tetragonal CaSr$_4$O$_5$ (I4/m) / DFT (r2SCAN) / single-axis rms displacement u$_{rms}$ (Sr, 0 K): 0.038 Å / single-axis rms displacement u$_{rms}$ (Ca, 0 K): 0.048 Å / single-axis rms displacement u$_{rms}$ (O, 0 K): 0.062 Å
Fe3AlC (R-3m) / DFT (r2SCAN) / single-axis rms displacement u$_{rms}$ (Fe, 0 K): 0.041 Å / single-axis rms displacement u$_{rms}$ (Al, 0 K): 0.053 Å / single-axis rms displacement u$_{rms}$ (C, 0 K): 0.049 Å
rhombohedral SnS$_2$ (R$\bar{3}$m) / r2SCAN+rVV10 / single-axis rms displacement u$_{rms}$ (Sn, 0 K): 0.039 Å / single-axis rms displacement u$_{rms}$ (S, 0 K): 0.051 Å
cubic TiBi$_{12}$O$_{20}$ (I23) / DFT (r2SCAN) / single-axis rms displacement u$_{rms}$ (Bi, 0 K): 0.034 Å / single-axis rms displacement u$_{rms}$ (Ti, 0 K): 0.042 Å / single-axis rms displacement u$_{rms}$ (O, 0 K): 0.064 Å